Formula; Space group; Case; Functional; Calculated smallest direct gap [eV]
KY2BiO6; R3; at 8 GPa; HSEsol; 3.383
Ba2AsCl; R-3m; -; rSCAN; 1.362